{"compound": "CoRh", "space_group": "Pmmn", "system": "(100) face, t_film = 5.2 Å", "method": "r²SCAN", "N(E) within ~0.2 eV of EF [states/eV per atom]": 0.982, "spin polarization P close to the Fermi level [%]": -50.92, "largest local magnetic moment (spin contribution) [μ_B]": 2.188}
{"compound": "NiCoGeSi3", "system": "slab cut parallel to the (11-20) plane, thickness ≈ 8 Å", "method": "r²SCAN", "N(E) within ~0.2 eV of EF [states/eV per atom]": 0.411}
{"compound": "C14 Al2Zr", "space_group": "P6_3/mmc", "system": "(10-10) face, t_film = 9.1 Å", "method": "r²SCAN", "N(E) within ~0.2 eV of EF [states/eV per atom]": 0.534}
{"compound": "WSiGe", "space_group": "Pmmn", "system": "(010) face, t_film = 16.1 Å", "method": "revPBE", "N(E) within ~0.2 eV of EF [states/eV per atom]": 0.550}
{"compound": "PdNi", "space_group": "R-3m", "system": "(11-20) face, t_film = 6.6 Å", "method": "LDA", "N(E) within ~0.2 eV of EF [states/eV per atom]": 1.592, "spin polarization P close to the Fermi level [%]": -74.28, "largest local magnetic moment (spin contribution) [μ_B]": 0.885}
{"compound": "WNbS2Se2", "space_group": "Cm", "system": "2D sheet, 2 ML", "method": "LDA", "N(E) within ~0.2 eV of EF [states/eV per atom]": 0.630}
{"compound": "rhombohedral Bi", "space_group": "R-3m", "system": "(0001) surface, 7.8 Å film", "method": "LDA", "N(E) within ~0.2 eV of EF [states/eV per atom]": 0.146}
{"compound": "Hg2MgLi4Ge", "space_group": "R3m", "system": "(11-20) face, t_film = 9.1 Å", "method": "vdW-DF", "N(E) within ~0.2 eV of EF [states/eV per atom]": 0.244}